DFT results

1. Ga dangling bond with three N back-bonds where Zn replaces the Ga, near the Si3N4/GaN interface on the polar faces, interface 1 (Si3N4 on Ga-polar GaN(0001)), 0.6 Å into the GaN: HISS (remark: one site in one model; a hybrid's energy for a metal is a doubtful reference; not checked against measurements) passivation reaction energy (negative if exothermic) exchanging atoms with hcp Zn and α-Ga (Fermi level at mid-gap of GaN) 0.56 eV